First-principles data

titanium in P6$_{3}$/mmc, no. 194, freestanding 1.78 nm (10$\bar{1}$1) film, 16-atomic-layer slab, Ti-terminated on both sides with an unrelaxed first interlayer spacing of 0.37 Å / RPBE on rescaled r2SCAN geometries (remark: functionals differ widely on its moments) / maximum magnetic moment per atomic site 0.93 μ_B / lowest signed atom-resolved magnetic moment (positive along the largest moment) -0.05 μ_B / sum of local magnetic moments per 16-atom cell 2.68 μ_B
Ta2N in P-3m1, free-standing 0.82 nm diameter [10-10] nanowire, 21 atoms per repeat, as Ta14N7 / r2SCAN (remark: magnetic here, unlike the bulk, perhaps spuriously; another spin state competes) / maximum magnetic moment per atomic site 0.30 μ_B / lowest signed atom-resolved magnetic moment (positive along the largest moment) -0.05 μ_B / sum of local magnetic moments per 21-atom cell 1.24 μ_B